Computed values

At the ωB97M-V//ωB97X-D3(BJ) level, gaseous Ir(CH3S)F5 (remark: spin-contaminated; a ground state's spin is unsure; strong spin-orbit coupling is left out) shows an energy of the quartet relative to the doublet of 0.1 kJ/mol.
At the ωB97M-V//ωB97X-D3(BJ) level, gaseous Co(EtCp)2 shows an energy of the quartet relative to the doublet of 13.8 kJ/mol.
At the PBE0-D3(BJ)//ωB97X-D3(BJ) level, gaseous Ni(CH3NC(CH3)NCH2)(Me-amd) (Me-amd: N,N'-dimethylacetamidinate) (remark: spin-contaminated) shows an energy of the quartet relative to the doublet of 23.5 kJ/mol.